First-principles data

With DFT-LDA, we obtain for a sheet of PbSnS₂ (P2₁/c) (number of layers: 1) an ionization potential (IP) of 4.82 eV.
With DFT-LDA, we obtain for a sheet of GaAlS₃ an ionization potential (IP) of 6.74 eV.
With HISS, we obtain for the (110) surface of CsVCl₆ (F4̄3m) (film 17.7 angstroms in thickness) an ionization potential (IP) of 8.55 eV.
With DFT-LDA, we obtain for a sheet of Sn₃S₄Se₂ (C2/m) (number of layers: 1) an ionization potential (IP) of 6.26 eV.
With HSE03, we obtain for a sheet of CoCrS₂Br₂ (P2₁/m) (2-layer slab) an ionization potential (IP) of 6.71 eV.
With r2SCAN+D3(BJ), we obtain for a sheet of titanium trisulfide (Cmcm) (2-layer slab) an ionization potential (IP) of 5.53 eV.
With HSE06 hybrid DFT, we obtain for the (100) surface of RbKBi₂O₄ (C2) (film 9.8 angstroms in thickness) an ionization potential (IP) of 5.70 eV.
With HISS, we obtain for a sheet of PbZnSeTe (remark: doubtful) an ionization potential (IP) of 6.44 eV.
Calculations on the (010) surface of sodium peroxide (Immm) (film 9.7 angstroms in thickness) with HSE06 hybrid DFT yield an ionization potential (IP) of 4.71 eV.
Calculations on the (112̄0) surface of YTlSSe (P6₃mc) (film 4.0 angstroms in thickness) with HSE06 hybrid DFT yield an ionization potential (IP) of 5.94 eV.
Calculations on the (010) surface of BaAgBiS3 (P21/m) (8.2 Å film) with optB88-vdW yield an ionization potential (IP) of 4.88 eV.
With HSE12s, we obtain for the (001) surface of Sc₂TiO₅ (Cmcm) (film 10.0 angstroms in thickness) an ionization potential (IP) of 8.74 eV.
With vdW-DF2, we obtain for a sheet of CoSb₂O₃Br₂ (P1̄) (number of layers: 1) (remark: not the ground state) an ionization potential (IP) of 5.80 eV.
Calculations on the (100) surface of ramsdellite titania (film 9.4 angstroms in thickness) with r2SCAN meta-GGA yield an ionization potential (IP) of 8.35 eV. Experimentally, TiO2 (anatase, I41/amd) has an ionisation energy of 7.3 eV (valence band maximum relative to vacuum).
With r2SCAN meta-GGA, we obtain for the (112̄0) surface of ordered Si₀.₅Sn₀.₅ (P6₃mc) (hydrogen-terminated film, 6.3 Å thick) an ionization potential (IP) of 5.20 eV.
With HSE06 hybrid DFT, we obtain for the (001) surface of RaAg₂SiSe₄ (I222) (film 8.4 angstroms in thickness) an ionization potential (IP) of 5.83 eV.
Calculations on the (11-20) surface of K2CuCoH6 (P-3m1) (5.6 Å film) with GGA-PBEsol yield an ionization potential (IP) of 2.77 eV.
Calculations on the (100) surface of K₃InBr₄ (I4/mmm) (film 6.5 angstroms in thickness) with DFT-LDA yield an ionization potential (IP) of 5.14 eV.
Calculations on the (110) surface of copper antimony disulfide (C2/c) (film 14.7 angstroms in thickness) with HSE06 hybrid DFT (remark: doubtful: this k-mesh is coarse for a metal) yield an ionization potential (IP) of 5.13 eV. Experimentally, CuSbS2 (phase not stated) has an ionisation energy of 4.98 eV (surface cleaned in vacuo, thermally treated, XPS).
With r2SCAN+D3(BJ), we obtain for a sheet of Zr₂TiS₄Se₂ (Cm) (number of layers: 1) (remark: doubtful) an ionization potential (IP) of 6.12 eV.
Calculations on the (100) surface of K3VO4 (I-42m) (8.3 Å film) with GGA-PBEsol yield an ionization potential (IP) of 5.02 eV.
With HISS, we obtain for the (010) surface of Cd₂OS (Cm) (film 5.8 angstroms in thickness) an ionization potential (IP) of 6.72 eV.
With AM05, we obtain for the (10-10) surface of Li3LaAs2 (P-3m1) (18.7 Å film) an ionization potential (IP) of 3.68 eV.
Calculations on the (010) surface of Pb2SnSe3 (Cmmm) (9.1 Å film) with GGA-PBEsol yield an ionization potential (IP) of 4.06 eV.